Cd4SSe2Te in I-42m, #121 by PET-OMat-S (machine-learned potential) -> lowest optical phonon at the zone centre (negative if imaginary) 41.44 cm⁻¹
LaTiO3 in Imma, #74 by MACE-MPA-0 (machine-learned potential) -> bulk modulus 179 GPa